Computed values

We ran r2SCAN meta-GGA on ordered SnS0.6Se0.4 in Immm (remark: doubtful: it includes the strain energy of another functional's geometry) and found that its formation energy is -0.4 eV atom⁻¹.

We ran r2SCAN meta-GGA on Al5GaIr6 in Cmmm and found that its formation energy is -0.9 eV atom⁻¹.

We ran HSE06 hybrid DFT on nickel ditelluride in R-3m (remark: doubtful: it includes the strain energy of another functional's geometry) and found that its formation energy is -0.2 eV atom⁻¹. In experiments on NiTe2 (P-3m1), the formation enthalpy is -21 kcal/mol (298 K).

When MgZn5STe3Se2 in Pm is calculated with DFT (PBEsol), the formation energy is -0.6 eV atom⁻¹.

We ran BEEF-vdW on Au2ScSn in R-3m (remark: doubtful: it includes the strain energy of another functional's geometry) and found that its formation energy is -0.5 eV atom⁻¹.

We ran DFT-LDA on Hf3O8W in P-4m2 (remark: doubtful: it includes the strain energy of another functional's geometry) and found that its formation energy is -3.4 eV atom⁻¹.

We ran HSE06 hybrid DFT on Ag3BiCd2O6 in C2/m and found that its formation energy is -0.7 eV atom⁻¹.

When FeZn4Zr5 in P4/mmm is calculated with SevenNet-l3i5 (machine-learned potential) (remark: doubtful: it relaxed to a cell whose proportions differ from the given one's by over 8%), the formation energy is -0.3 eV atom⁻¹.

When ZnSe in R-3m is calculated with r2SCAN+D3(BJ), the formation energy is -0.7 eV atom⁻¹. As measured, ZnSe (F-43m) has a formation enthalpy of -159.1 kJ/mol (298 K).

When BiTi in P2_13 is calculated with PET-OMAD-S (machine-learned potential), the formation energy is -0.2 eV atom⁻¹.

We ran AM05 on Lu2Cu2SrPbSe6 in Amm2 and found that its formation energy is -1.3 eV atom⁻¹.

We ran r2SCAN meta-GGA on cesium hexafluoroiridate(IV) in P-3m1 and found that its formation energy is -2.4 eV atom⁻¹.

We ran DFT (PBEsol) on CdSnMg2O4 in Pmm2 and found that its formation energy is -1.6 eV atom⁻¹.

When Cu2Ga2GeSe8Si in C2 is calculated with DFT (PBEsol), the formation energy is -0.4 eV atom⁻¹.

When NPTi3 in I4/mcm is calculated with MACE-MPA-0 (machine-learned potential), the formation energy is -1.2 eV atom⁻¹.

We ran rev-vdW-DF2 on At2Zn in P6_3mc and found that its formation energy is -0.5 eV atom⁻¹.

We ran PET-OMat-S (machine-learned potential) on In2N5Sc2Y in I4/mmm and found that its formation energy is -1.0 eV atom⁻¹.

We ran r2SCAN meta-GGA on Ag5Cl4H in I4/mmm and found that its formation energy is -0.4 eV atom⁻¹.

When Al2Co3Nb4Ni3 in Pm is calculated with r2SCAN meta-GGA, the formation energy is -0.3 eV atom⁻¹.

When α-ThSi2-type lanthanum disilicide in I4_1/amd is calculated with r2SCAN meta-GGA, the formation energy is -0.7 eV atom⁻¹. When it is measured, the formation enthalpy is -44.4 kcal/mol (298 K).

When MgCd2Sn2Se5 in R-3m is calculated with r2SCAN meta-GGA, the formation energy is -0.7 eV atom⁻¹.

We ran MACE-MPA-0 (machine-learned potential) on CdHgMn2S4 in I-42m and found that its formation energy is -0.5 eV atom⁻¹.

We ran rVV10 on Pt2Se10SnV2 in Cm and found that its formation energy is -0.4 eV atom⁻¹.

We ran DFT (PBEsol) on Co2MnNi in P4/mmm (remark: not the ground state; doubtful) and found that its formation energy is 0.0 eV atom⁻¹.

We ran DFT-LDA on Cl3FeRb in Pm-3m (remark: doubtful: it includes the strain energy of another functional's geometry) and found that its formation energy is -1.3 eV atom⁻¹.

We ran optB86b-vdW on Al3Fe2RhZr3 in P-62m (remark: doubtful: it includes the strain energy of another functional's geometry) and found that its formation energy is -0.6 eV atom⁻¹.

When O10P2Sr2U in C2/m is calculated with revTPSS (remark: doubtful: it includes the strain energy of another functional's geometry), the formation energy is -2.8 eV atom⁻¹.

We ran r2SCAN+D4 on ordered Mg0.8Zn0.2Te in R-3m and found that its formation energy is -0.8 eV atom⁻¹.

We ran mBEEF on SrAuAg in C2/m (remark: doubtful: it includes the strain energy of another functional's geometry) and found that its formation energy is -0.6 eV atom⁻¹.

When URuSn5 in P4/mmm is calculated with optB86b-vdW (remark: doubtful: it includes the strain energy of another functional's geometry), the formation energy is -0.1 eV atom⁻¹.

When AlCa2CoO6 in C2/m is calculated with vdW-DF2 (remark: doubtful: it includes the strain energy of another functional's geometry), the formation energy is -2.6 eV atom⁻¹.

We ran vdW-DF-C09 on IrMnNiTa in Pmmm (remark: doubtful: it includes the strain energy of another functional's geometry) and found that its formation energy is -0.4 eV atom⁻¹.